| compound | symmetry | case | theory | result |
|---|---|---|---|---|
| orthorhombic Ga2In2P3As | No. 42 | O_i⁰ center, 32-atom cell, from the pure elements | r²SCAN | defect formation energy -1.6 eV |
| tetragonal Al3GaSc2N6 | No. 99 | Co_Al center (site 3 of 3), 1 in 12 | r²SCAN | unit-cell edge length a 3.017 Å; c 12.65 Å; average distance from the impurity site to the 6 nearest atoms 2.112 Å; lattice volume change on a per-atom basis -0.310 % |
| L12 Pt3Mg | - | - | HSE | theoretical energy band gap 0.0 eV |
| RuPb2 | P42/mnm | - | r²SCAN | volume per atom 26 Å^3/atom |